Computed values

According to r²SCAN with semicore states, a Ga atom (bonded to 5 O at 1.91 to 1.98 Å) in amorphous InGaZnO4 (cooled at 270 K/ps) (defect-free, quenched sample 5) (remark: such values missed their lab check; a learned potential made the glass) has a ⁷¹Ga quadrupole coupling C_Q (eQV_zz/h) of 22.3 MHz.